Ca3RuMnO7 in I4mm by r2SCAN meta-GGA -> calculated band gap on the k-point mesh, which may exceed the true gap (0 if below 0.1 eV) 0.00 eV
MnTaF6 in P42/mcm by PBE+U -> calculated band gap on the k-point mesh, which may exceed the true gap (0 if below 0.1 eV) 0.35 eV
Pb2MnV6O18 in R3 by PBE+U -> calculated band gap on the k-point mesh, which may exceed the true gap (0 if below 0.1 eV) 1.65 eV
Mn2S3O8 in C2/c by r2SCAN meta-GGA -> calculated band gap on the k-point mesh, which may exceed the true gap (0 if below 0.1 eV) 2.23 eV
CaCrSnO5 in C2/c by r2SCAN meta-GGA -> calculated band gap on the k-point mesh, which may exceed the true gap (0 if below 0.1 eV) 0.00 eV
pseudobrookite Fe2TiO5 by PBE+U -> calculated band gap on the k-point mesh, which may exceed the true gap (0 if below 0.1 eV) 2.38 eV
TbNi5Hg in R-3m by DFT (PBE) (remark: 4f levels left out) -> calculated band gap on the k-point mesh, which may exceed the true gap (0 if below 0.1 eV) 0.00 eV
Ba3Ir2MnO9 in P63/mmc by r2SCAN meta-GGA -> calculated band gap on the k-point mesh, which may exceed the true gap (0 if below 0.1 eV) 0.00 eV